Calculated properties

compound; space group; case; theory; result
Ta2Se3; P2_1/m, no. 11; -3% biaxial strain parallel to (001); HISS; volume 19.2 Å³/atom
Fe6MnGe6; P6/mmm, no. 191; -; PBEsol; "density of states within about 0.4 eV of the Fermi level 0.872 states/eV per atom; spin polarisation near the Fermi level -49.11 %; largest spin moment on one atom 3.490 μB"
Sn2Zn4S3Se3; Cm, no. 8; -; HSE06@PBE; computed smallest direct gap 1.919 eV
Cr2SSe2; R-3m, no. 166; -; rev-vdW-DF2; formation energy -0.54 eV/atom